Calculated properties

compound	symmetry	system	method	average volume per atom [Å³/atom]
Ag2Ni3Sn2	Cm	-4.5% biaxial strain parallel to (010)	GGA-PBEsol	15.6